According to LAK on r2SCAN geometries, an O atom (bonded to 4 In at 2.05 to 2.29 Å) in amorphous InGaZnO4 (cooled at 3 K/ps) (defect-free, quenched sample 4) (remark: such values missed their lab check; a learned potential made the glass) has a quadrupole coupling C_Q of ¹⁷O of -1.44 MHz.